[PBEsol] cubic NaSb2 in Fd-3m, #227: theoretical density = 4.955 g/cm3, average nearest-neighbour interatomic distance = 3.343 angstrom, cell parameter a = 8.940 angstrom, mean distance between the sodium site and the 16 closest atoms = 3.747 angstrom
[LDA] trigonal Al2S2Se in P-3m1, #164 (remark: doubtful: the gap is so narrow that the bands may be inverted): conduction-band effective mass = 0.21 mₑ